DFT results

The reaction O-WCl3(OH)* + H2O → O-WCl2(OH)2* + HCl (co-reactant's ligand exchange; following O-H* + WCl5 → O-WCl4* + HCl and then O-WCl4* + H2O → O-WCl3(OH)* + HCl; the grafted W is bonded to one O and one OH of the surface) on alpha-cristobalite SiO2 (101) surface, single silanol coverage 4.9 /nm² (slab model with a 1.63 nm² lateral cell) was studied in r2SCAN+rVV10, where its TS distance between the W and O atoms that become bonded equals 1.95 Å, its TS distance between the H and O atoms that become bonded equals 0.98 Å, its TS distance between the H and Cl atoms that become bonded equals 1.33 Å, its TS bond length of the shorter of the two O–H bonds that are cleaved equals 1.60 Å, its transition-state interatomic distance of the O–H bond broken in the reaction, larger of two values equals 1.76 Å and its d(W–Cl) at the TS (bond cleaved) equals 3.33 Å.